{"compound": "Pd2MnGa", "space_group": "I4/mmm", "method": "r2SCAN meta-GGA", "net magnetic moment [μB per atom]": 1.09}
{"compound": "CuTaS2", "space_group": "R3m", "method": "r2SCAN meta-GGA", "net magnetic moment [μB per atom]": 0.00}
{"compound": "Cs2KCuF6", "space_group": "Fm-3m", "method": "r²SCAN+rVV10", "net magnetic moment [μB per atom]": 0.00}
{"compound": "CoPd", "space_group": "R-3m", "experiment": "CoPd (phase not stated): saturation moment per atom = 1.16 μB", "method": "r2SCAN meta-GGA", "net magnetic moment [μB per atom]": 1.12}
{"compound": "CuZn2InSe4", "space_group": "I-42m", "method": "r²SCANh", "net magnetic moment [μB per atom]": 0.00}
{"compound": "HgGaCl4", "space_group": "P-1", "method": "rev-vdW-DF2", "net magnetic moment [μB per atom]": 0.00}
{"compound": "TbCuGe", "space_group": "P-6m2", "method": "r2SCAN meta-GGA", "remark": "4f moments left out", "net magnetic moment [μB per atom]": 0.00}
{"compound": "Sr2Ag9Ga8", "space_group": "R-3m", "method": "r2SCAN meta-GGA", "net magnetic moment [μB per atom]": 0.00}
{"compound": "Sc6RuTe2", "space_group": "P-62m", "method": "DFT (PBE)", "net magnetic moment [μB per atom]": 0.00}
{"compound": "RePtAl3", "space_group": "P3m1", "method": "r2SCAN meta-GGA", "net magnetic moment [μB per atom]": 0.00}
{"compound": "Cd5Al3B4", "space_group": "P-6m2", "method": "r2SCAN meta-GGA", "net magnetic moment [μB per atom]": 0.00}
{"compound": "Pt3Ga7", "space_group": "Im-3m", "method": "DFT (PBE)", "net magnetic moment [μB per atom]": 0.00}